HISS run on near-interface H interstitial in the o-HfO2(100)/a-Al2O3 stack, 0.2 Å into the amorphous Al2O3 from interface 1, bonded to 1 O at charge +1, bonded to 2 Al at charge -1 (remark: one site in one model; its depth differs with its charge; the same calculation in HSE06 missed its lab check) finished: thermodynamic transition level (+1/-1) with respect to the valence band maximum of orthorhombic HfO2 = 4.70 eV
HSE run on near-interface O interstitial in the o-HfO2(100)/a-SiO2 stack, 0.5 Å into the amorphous SiO2 from interface 1, bonded to 1 Hf + 1 O at charge +1, bonded to 1 Hf + 1 Si at charge -2 (remark: one site in one model; this method missed its lab check) finished: thermodynamic transition level (+1/-2) with respect to the valence band maximum of orthorhombic HfO2 = 2.03 eV, EC − ε(+1/-2) for orthorhombic HfO2 = 4.00 eV, thermodynamic charge-state transition energy (+1/-2) measured from the valence band top of amorphous SiO2 = 2.59 eV, thermodynamic transition level (+1/-2), energy below the conduction band minimum of amorphous SiO2 = 4.89 eV